DFT-r2SCAN gives monoclinic AgZr2 (C2/m) a width of hyperbolic range of 0.00 eV and a mean interband ε2 from 800 to 2500 nm of 41.
r2SCAN+U predicts that triclinic Cd2FeNpO6 (P-1) has a computed least direct gap of 1.28 eV and a computed band gap with spin-orbit coupling of 0.70 eV.
DFT-r2SCAN predicts that CaNiSi2 (Cmcm) has a reflectance (450 nm) of 37 %, a reflectance (550 nm) of 39 %, a reflectance (633 nm) of 44 % and a reflectance (650 nm) of 45 %.
DFT-r2SCAN gives tetragonal AsHfTi (P4/nmm) a field gradient Vzz (Hf) of -13.9 ×10²¹ V/m², a field gradient's asymmetry (Hf) of 0.00, a quadrupole coupling size (Hf) of 1129 MHz, a highest NQR line (Hf) of 242 MHz, a field gradient Vzz (Ti) of 1.27 ×10²¹ V/m² and a field gradient's asymmetry (Ti) of 0.00.
DFT-r2SCAN gives orthorhombic HfMgSnZn (Pmmm) a field gradient Vzz (Mg) of 1.59 ×10²¹ V/m², a field gradient's asymmetry (Mg) of 0.54, a quadrupole coupling size (Mg) of 7.65 MHz, a highest NQR line (Mg) of 2.18 MHz, a field gradient Vzz (Hf) of -4.71 ×10²¹ V/m² and a field gradient's asymmetry (Hf) of 0.84.
DFT-r2SCAN gives Au6In (P4/mmm) a plasma frequency of 6.37 eV, a rms Fermi velocity of 10.0 ×10⁵ m/s, a resistivity times mean free path of 13.0 ×10⁻¹⁶ Ω m², a lowest plasma frequency of 6.25 eV, a highest plasma frequency of 6.61 eV and a resistivity times mean free path along best axis of 11.7 ×10⁻¹⁶ Ω m².
r2SCAN+rVV10 gives monoclinic MnSe6Ti2 (C2/m) an elastic constant (C44) of 30.2 GPa, an elastic constant (C55) of 18.5 GPa, an elastic constant (C66) of 20.8 GPa, an elastic constant (C15) of 5.2 GPa, an elastic constant (C25) of 6.6 GPa and an elastic constant (C35) of 22.5 GPa.
r2SCAN+U gives CuCoCrF6 (P-31c) a nearest neighbours (Cr–F) of 1.93 Å, a nearest neighbours (Co–F) of 2.05 Å and a nearest neighbours (Cu–F) of 2.20 Å.
DFT-r2SCAN gives AgIn(SeO3)2 (Pnma) an electrons per atom (filled shells, Ag 4d) of 10, a band centre from the valence band top (filled shells, Ag 4d) of -0.83 eV, an electrons per atom (filled shells, In 5s) of 0.5, a band centre from the valence band top (filled shells, In 5s) of -6.07 eV, an electrons per atom (filled shells, In 5p) of 0.8 and a band centre from the valence band top (filled shells, In 5p) of -4.51 eV.
DFT-HSE06 gives orthorhombic AlBiO3 (Pcca) a computed band gap of 3.5 eV.
DFT-r2SCAN predicts that CaPt2Sn (P63/mmc) has an electrons per atom (filled shells, Pt 5d) of 9.2, a band centre from the Fermi level (filled shells, Pt 5d) of -3.10 eV, an electrons per atom (filled shells, Sn 5s) of 1.5, a band centre from the Fermi level (filled shells, Sn 5s) of -7.91 eV, an electrons per atom (filled shells, Sn 5p) of 2.8 and a band centre from the Fermi level (filled shells, Sn 5p) of -3.72 eV.
DFT-r2SCAN predicts that tetragonal Ag4Au4Ca (I4/mmm) has a formation energy of -0.2 eV/atom.